crystal & space group & functional & bulk elastic modulus [GPa] \\
\hline
MgCdZnSe3 & Imm2 & DFT-PBEsol & 54 \\
LaSc$_{2}$NS$_{2}$ & P-3m1 & DFT-PBEsol & 120 \\
Sc$_{2}$Se$_{3}$ (scandium sesquiselenide) & C2/c & DFT-PBEsol & 55 \\
LaCu$_{2}$Al & R-3m & vdW-DF2 & 68 \\
ordered Cs$_{0.5}$K$_{0.5}$H & R3m & optB88-vdW & 13 \\
NbNi$_{2}$Zn & P4/mmm & DFT-PBEsol & 189 \\
Ba2Zn3Sn & Pmm2 & DFT-PBEsol & 36 \\
MgBePH & P3m1 & DFT-PBEsol & 73 \\
Y4AsS3 & I4/mmm & PET-MAD-S 1.6 (machine-learned potential) & 88 \\
BaSc$_{2}$O$_{2}$ & I4/mmm & HISS & 44 \\
Cu3Au-type TiIr$_{3}$ & - & DFT (r2SCAN) & 321 \\
ZnFeSb & P4/nmm & PET-OMat-S (machine-learned potential) & 100 \\